BiSbP in #2 / r2SCAN+rVV10 / average QTAIM atomic volume of Bi: 31.5 Å³ / average QTAIM atomic volume of Sb: 30.1 Å³ / average QTAIM atomic volume of P: 24.5 Å³
Cs2NpCl4F2 in #139 / r2SCAN+U / Cl 3p orbital occupancy per atom: 5.5 / centroid of the occupied Cl 3p PDOS (E_VBM = 0): -1.74 eV / F 2p orbital occupancy per atom: 5.4 / centroid of the occupied F 2p PDOS (E_VBM = 0): -3.67 eV
BaCu(SO4)2 in #2 / HSE06 / maximum magnitude of the atomic-sphere moment μ(Cu): 0.81 μB
C10H10N8 in #14 / r2SCAN+rVV10 shifted to the HSE06 gap / index of refraction at 589 nm almost perpendicular to the ab-plane: 2.03 / n (λ = 589 nm, E at 5° to a): 2.11 / index of refraction along b at a wavelength of 589 nm: 3.68